Calculated properties

theta-Al2O3, fluorine at the oxygen position next to hydrogen in an interstitial position, charge +1, spin 1/2, on the O site with 3 Al at a mean 1.83 Å, about C1 symmetry, nucleus: H with 1 O at 1.44 Å, part of the defect and with the most spin / r2SCAN on HSE06 geometries (remark: this charge is never the stable one) / ¹H isotropic hyperfine coupling constant 820 MHz / ¹H dipolar hyperfine coupling T (A∥ = a_iso + 2T) 11.9 MHz / Voronoi spin population of the atom 0.502 electrons